DFT results

Formula & Symmetry & Theory & Result \\
\hline
UTl$_{2}$Na$_{3}$S$_{6}$ & C2/m & r2SCAN meta-GGA & nearest neighbours (U–S) 2.58 Å; nearest neighbours (Na–S) 2.83 Å; nearest neighbours (Tl–S) 2.94 Å \\
Sr3Al2Si2 & Immm & r2SCAN meta-GGA & nearest neighbours (Al–Si) 2.52 Å; nearest neighbours (Sr–Al) 3.32 Å \\
Zr4NiSi & I422 & r2SCAN meta-GGA & nearest neighbours (Ni–Si) 2.69 Å; nearest neighbours (Zr–Ni) 2.79 Å \\
Zr$_3$NbRh$_2$ & No. 123 & r2SCAN meta-GGA & nearest neighbours (Zr–Rh) 2.81 Å; nearest neighbours (Zr–Nb) 2.94 Å \\
C$_{11}$H$_{14}$ClNO$_2$ & No. 4 & r²SCAN+rVV10 & nearest neighbours (H–O) 0.98 Å; nearest neighbours (H–N) 1.02 Å; nearest neighbours (C–H) 1.08 Å; nearest neighbours (C–O) 1.24 Å; nearest neighbours (C–C) 1.39 Å; nearest neighbours (C–Cl) 1.74 Å \\
Li3CaReN3 & R-3 & r2SCAN meta-GGA & nearest neighbours (Re–N) 1.89 Å; nearest neighbours (Li–N) 1.94 Å; nearest neighbours (Ca–N) 2.56 Å \\
Ba$_3$Ce$_2$O$_5$Cl$_2$ & No. 139 & r²SCAN+U & nearest neighbours (Ce–O) 2.27 Å; nearest neighbours (Ba–O) 2.78 Å; nearest neighbours (Ce–Cl) 3.08 Å \\
CeTiO$_3$Br & No. 12 & r²SCAN+U & nearest neighbours (Ti–O) 1.87 Å; nearest neighbours (Ce–O) 2.26 Å; nearest neighbours (Ce–Br) 3.13 Å \\
NaTiO(PO4) & P21/c & r2SCAN meta-GGA & nearest neighbours (P–O) 1.54 Å; nearest neighbours (Ti–O) 1.74 Å; nearest neighbours (Na–O) 2.22 Å \\
C$_{12}$H$_{14}$Cl$_6$N$_2$Pu & No. 2 & r²SCAN+rVV10 & nearest neighbours (N–H) 1.03 Å; nearest neighbours (H–C) 1.08 Å; nearest neighbours (C–C) 1.38 Å; nearest neighbours (H–Cl) 2.25 Å; nearest neighbours (Pu–Cl) 2.58 Å \\
NaW$_2$O$_2$F$_9$ & No. 13 & r²SCAN+rVV10 & nearest neighbours (W–O) 1.68 Å; nearest neighbours (W–F) 1.85 Å; nearest neighbours (Na–F) 2.25 Å \\
CsBeVO$_4$ & No. 62 & r2SCAN meta-GGA & nearest neighbours (Be–O) 1.62 Å; nearest neighbours (V–O) 1.68 Å; nearest neighbours (Cs–O) 3.15 Å \\
TaMo15 & Pm-3m & r2SCAN meta-GGA & nearest neighbours (Mo–Mo) 2.72 Å; nearest neighbours (Ta–Mo) 2.75 Å \\
K$_2$SrNpF$_8$ & No. 47 & r²SCAN+U & nearest neighbours (Np–F) 2.21 Å; nearest neighbours (Sr–F) 2.45 Å; nearest neighbours (K–F) 2.58 Å \\
Zr$_3$Ni$_2$Ge$_4$ & No. 12 & r2SCAN meta-GGA & nearest neighbours (Ni–Ge) 2.31 Å; nearest neighbours (Zr–Ni) 2.79 Å; nearest neighbours (Zr–Ge) 2.82 Å \\
Cu$_3$Mn$_3$Te$_8$ & No. 166 & r2SCAN meta-GGA & nearest neighbours (Cu–Te) 2.54 Å; nearest neighbours (Mn–Te) 2.74 Å \\
AgAl$_3$ & No. 166 & r2SCAN meta-GGA & nearest neighbours (Al–Al) 2.80 Å; nearest neighbours (Ag–Al) 2.81 Å \\
Ca$_2$Ag$_2$In & No. 127 & r2SCAN meta-GGA & nearest neighbours (Ag–Ag) 2.76 Å; nearest neighbours (Ca–Ag) 3.00 Å; nearest neighbours (Ag–In) 3.11 Å \\
KSr$_3$RhO$_6$ & No. 167 & r2SCAN meta-GGA & nearest neighbours (Rh–O) 2.00 Å; nearest neighbours (K–O) 2.56 Å; nearest neighbours (Sr–O) 2.56 Å \\
C$_{19}$H$_{24}$Cl$_2$N$_2$O$_9$ & No. 1 & r²SCAN+rVV10 & nearest neighbours (H–O) 0.97 Å; nearest neighbours (H–N) 1.03 Å; nearest neighbours (C–H) 1.08 Å; nearest neighbours (C–C) 1.33 Å; nearest neighbours (C–N) 1.33 Å; nearest neighbours (O–Cl) 1.44 Å \\
Cr$_3$O$_5$(OH) & No. 8 & r²SCAN+U & nearest neighbours (O–H) 0.97 Å; nearest neighbours (Cr–O) 1.85 Å \\
InB3O6 & C2 & r2SCAN meta-GGA & nearest neighbours (B–O) 1.33 Å; nearest neighbours (In–O) 2.13 Å \\
ScTi$_2$ & No. 189 & r2SCAN meta-GGA & nearest neighbours (Ti–Ti) 2.88 Å; nearest neighbours (Sc–Ti) 3.02 Å \\
Sc$_3$CNS & No. 164 & r2SCAN meta-GGA & nearest neighbours (Sc–C) 2.24 Å; nearest neighbours (Sc–N) 2.26 Å; nearest neighbours (Sc–S) 2.57 Å \\